First-principles data

1. Ba$_3$ScCo$_2$O$_9$ in P$\bar{3}$m1, trigonal: r2SCAN V/N 12.7 Å³ per atom
2. MgMn$_2$Rh$_3$ in P4/mmm, tetragonal: r2SCAN E$_{form}$ -0.45 eV per atom
3. Ba$_2$SrZr$_2$TiO$_9$ in P$\bar{3}$m1, trigonal: SevenNet-0 (machine-learned potential) V/N 14.4 Å³ per atom
4. C$_{22}$F$_{14}$ in P2$_1$/c, monoclinic, -1% biaxial strain in the (010) plane: HSE12 m$_e$* 2.83 m_e
5. Sr$_3$MnN$_3$ in P6$_3$/m, hexagonal, -1% biaxial strain in the (0001) plane: r2SCAN density of states N(E) averaged over approximately E$_F$ ± 0.4 eV 0.412 states/eV per atom, maximum spin magnetic moment on a single atom 1.413 Bohr magnetons, E$_{strain}$ 1.386 meV atom⁻¹, average in-plane normal stress (+ tensile, − compressive) -0.975 GPa
6. MnFe$_6$ in C2/m, monoclinic, +3% uniaxial strain along [010]: MEAM (force field) (remark: not the ground state) E$_{strain}$ 3.110 meV atom⁻¹, uniaxial stress (+ tensile, − compressive) 2.144 GPa
7. SrRu$_2$SiP in I4mm, tetragonal: LDA density of states N(E) averaged over approximately E$_F$ ± 0.2 eV 0.455 states/eV per atom
8. Au$_2$B$_2$S$_2$TeSe in C2, monoclinic: rev-vdW-DF2 (remark: doubtful: the gap is so narrow that the bands may be inverted) m$_e$* 0.15 m_e
9. α-Mg$_2$C$_3$: HSE06 calculated direct band gap 3.546 eV, m$_h$* (harmonic average over directions) 1.171 m_e, median photon energy hν for optical transitions 5.982 eV
10. HfTiCoIn in P4mm, tetragonal, -1% uniaxial strain along [110]: PBEsol V/N 16.8 Å³ per atom
11. corundum-type V$_2$O$_3$ in R$\bar{3}$c, rhombohedral, at 3 GPa: HSE06 maximum spin magnetic moment on a single atom 1.895 Bohr magnetons [experimental value: V2O3 (R-3c) at ambient pressure: ordered moment = 1.2 μB (for V)]
12. Ca$_2$AuZn$_2$ in Immm, orthorhombic: r2SCAN (remark: doubtful: it includes the strain energy of another functional's geometry) E$_{form}$ -0.49 eV per atom
13. H$_4$MnAs$_3$NS$_6$ in R3, rhombohedral, +0.75% biaxial strain in the (0001) plane: r²SCAN+rVV10 magnetic moment 0.33 Bohr magnetons per atom
14. CdZnS$_2$ in P3m1, trigonal, +1% biaxial strain in the (0001) plane: LDA V/N 21.7 Å³ per atom
15. SrRuO3 in Imma: BLYP density of states N(E) averaged over approximately E$_F$ ± 0.2 eV 0.414 states/eV per atom, spin polarization ratio near the Fermi energy -35.39 %, maximum spin magnetic moment on a single atom 1.272 Bohr magnetons [experimental value: SrRuO3 (perovskite, Pnma): ordered moment = 1.4 μB (for Ru, neutron diffraction)]
16. CaZrSiGeO$_7$ in P1, triclinic, -1.6% biaxial strain in the (001) plane: r2SCAN V/N 12.8 Å³ per atom
17. MgHg$_3$S$_4$ in R3m, rhombohedral, +0.8% biaxial strain in the (0001) plane: HSE06 a-axis lattice constant 4.186 Å, c-axis lattice parameter 40.22 Å, density ρ 6.157 g/cm3, average nearest-neighbor distance 2.530 Å, shortest Mg–neighbor distance in the first coordination shell 2.453 Å, distance from Mg to its farthest first-shell neighbor 2.505 Å
18. trigonal Se in P3$_1$21, trigonal: HSE06+D3 c-axis lattice parameter 4.900 Å, density ρ 4.436 g/cm3, average nearest-neighbor distance 2.349 Å, shortest Se–neighbor distance in the first coordination shell 2.349 Å, distance from Se to its farthest first-shell neighbor 2.349 Å [experimental value: a = 4.366, c = 4.959 Å (grey hexagonal), density = 4.79 g/cm³ (hexagonal (metallic))]
19. Cu$_2$HgPbS$_3$Se in Cm, monoclinic: r2SCAN density ρ 6.404 g/cm3, average nearest-neighbor distance 2.382 Å, a-axis lattice constant 8.036 Å, b 8.074 Å, c-axis lattice parameter 6.950 Å, β angle of the conventional unit cell 125.3 °
20. BaCuPO$_4$ in I$\bar{4}$, tetragonal: PBEsol V/N 16.4 Å³ per atom
21. C$_{32}$H$_{34}$N$_2$O$_2$S$_2$ in P$\bar{1}$, triclinic, at 3 GPa: PET-OMat-S+D3(BJ) (machine-learned potential) lowest Γ-point phonon frequency excluding acoustic modes (imaginary reported as negative) 51.24 cm-1
22. La$_2$CoAg in P4/mmm, tetragonal: r2SCAN V/N 24.1 Å³ per atom
23. ε-Ni$_3$N: LDA density of states N(E) averaged over approximately E$_F$ ± 0.2 eV 0.606 states/eV per atom
24. Al$_4$GaP$_5$ in I$\bar{4}$, tetragonal, on the lattice of Al4GaAs5: HSE06 calculated direct band gap 2.891 eV